DFT results

| crystal | symmetry | method | volume per atom [Å^3/atom] |
|---|---|---|---|
| Au2 Ba1 S3 Se1 Sn1 | P1, No. 1 | r²SCAN | 27.6 |